DFT results

clean Al(111) single-crystal surface, ordered monolayer of the carboxylic acid C13H26O2 (R-COOH → RCOO* + ½ H2, R = dodecyl), 4.15 molecules per nm², 2 per cell
functional: r2SCAN+rVV10 on rev-vdW-DF2 geometries
remark: not checked against measurements; a thicker slab binds a little more weakly
reaction energy per molecule (from the uncoated surface and the gas, negative if favourable): -2.72 eV

bare NiAl(110), ordered monolayer of the phosphonic acid C6H7O3P (R-PO(OH)2 → RPO3* + H2, R = phenyl), 3.46 molecules per nm², 2 per cell
functional: rev-vdW-DF2
remark: not checked against measurements; the molecules pull a cation off the surface, and may etch it
reaction energy per molecule (from the uncoated surface and the gas, negative if favourable): -3.10 eV
reaction energy per area (from the uncoated surface and the gas, negative if favourable): -10.7 eV/nm²

hydroxylated rutile SnO2(110), with 4.7 terminal OH and 4.7 bridging OH per nm², ordered monolayer of the silanetriol C18H40O3Si (O-H* + R-Si(OH)3 → O-Si(OH)2R* + H2O, R = octadecyl), 3.11 molecules per nm², 2 per cell
functional: BEEF-vdW on rev-vdW-DF2 geometries
remark: not checked against measurements; sensitive to the slab's thickness; the silanes aren't cross-linked
reaction energy per molecule (from the uncoated surface and the gas, negative if favourable): -1.21 eV

uncovered (0001) surface of the hexagonal phase of La2O3, ordered monolayer of the amine C4H11N (R-NH2 → RNH2*, R = butyl), 4.99 molecules per nm², 2 per cell
functional: optB88-vdW on rev-vdW-DF2 geometries
remark: not checked against measurements
reaction energy per molecule (from the uncoated surface and the gas, negative if favourable): -0.98 eV

bare TiN(100), ordered monolayer of the thiol C12H23F3S (R-SH → RS* + ½ H2, R = 12,12,12-trifluorododecyl), 3.74 molecules per nm², 1 per cell
functional: r2SCAN+rVV10 on rev-vdW-DF2 geometries
remark: not checked against measurements
reaction energy per molecule (from the uncoated surface and the gas, negative if favourable): -2.33 eV
work function of the uncoated surface: 2.80 eV

pristine α-Al2O3(0001), ordered monolayer of the carboxylic acid C8H8O2 (R-COOH → RCOO* + H*, R = benzyl, H* on a surface anion), 3.41 molecules per nm², 2 per cell
functional: rev-vdW-DF2
remark: not checked against measurements
reaction energy per molecule (from the uncoated surface and the gas, negative if favourable): -2.70 eV
reaction energy per area (from the uncoated surface and the gas, negative if favourable): -9.2 eV/nm²

clean Pt(111) single-crystal surface, ordered monolayer of the phosphonic acid C6H6F9O3P (R-PO(OH)2 → RPO3H* + ½ H2, R = 1H,1H,2H,2H-perfluorohexyl), 3 molecules per nm², 1 per cell
functional: optB88-vdW on rev-vdW-DF2 geometries
remark: not checked against measurements
reaction energy per molecule (from the uncoated surface and the gas, negative if favourable): -1.57 eV